Simulation summary

Within RPBE, Mo (Im3̄m) (under equibiaxial tensile strain in the (100) plane, relaxed along the normal) is found to have a mean in-plane true stress (at 0.8% biaxial strain) of 3.84 GPa, a mean in-plane true stress (at 2% biaxial strain) of 9.22 GPa, a mean in-plane true stress (at 4% biaxial strain) of 16.9 GPa, a mean in-plane true stress (at 6% biaxial strain) of 23.0 GPa, a mean in-plane true stress (at 8% biaxial strain) of 26.5 GPa and a mean in-plane true stress (at 8.5% biaxial strain) of 26.6 GPa.

Within PBEsol on rescaled r²SCAN geometries, a free-standing (111) slab, 2.37 nm thick, of Ag (Fm3̄m) (10 monolayers) is found to have a density of states at the Fermi level of 0.277 states/(eV atom).

Within scalar-relativistic PBE0, an isolated pair of neutral Ne and Fe atoms (lowest electronic state found, head-on collision, by centre-of-mass energy) (remark: not checked against measurements) is found to have a distance of closest approach (at 1 eV) of 1.897 Å, a distance of closest approach (at 3 eV) of 1.591 Å, a distance of closest approach (at 10 eV) of 1.323 Å, a distance of closest approach (at 30 eV) of 1.083 Å, a distance of closest approach (at 100 eV) of 0.817 Å and a distance of closest approach (at 300 eV) of 0.589 Å.

A Zn atom (bonded to 4 O; 3.56 Å from the defect) at an O vacancy (charge +2; the missing O was bonded to 2 Ga and 2 Zn; nearest metals Zn at 2.4 Å, Ga at 2.4 Å, Zn at 2.5 Å, Ga at 3.0 Å and Zn at 3.1 Å) in amorphous 1:3:6 indium-gallium-zinc oxide was studied in HSE06 on r²SCAN geometries (remark: such values missed their lab check; a learned potential made the glass; the sign means little, as η is near 1), where its quadrupole coupling C_Q of ⁶⁷Zn equals 21.2 MHz.